Computed values

| Formula | Theory | Remark | TS Si···Br distance (bond cleavage) [angstrom] | Magnitude of the TS imaginary frequency with the slab atoms held fixed [cm⁻¹] | net atomic Bader charges summed over the adsorbate in the transition state [e] | ZPE correction to E_a,fwd [eV] |
|---|---|---|---|---|---|---|
| Br loss from SiH2Br* to give SiH2* and Br* on the Si-terminated (10-11) facet of hexagonal-phase MoSi2 | rev-vdW-DF2 | - | 2.92 | 70 | -0.42 | -0.01 |
| elementary step SiH2Br2* + * → SiH2Br* + Br* on Mo3Si(110) with Si termination | rev-vdW-DF2 | it probably has a faster way to split | 2.90 | 52 | -0.76 | -0.02 |
| SiBr2I(ads) → SiBrI(ads) + Br(ads) on Si-terminated C54-phase TiSi2(111) | rev-vdW-DF2 | - | 3.02 | 37 | -0.72 | -0.01 |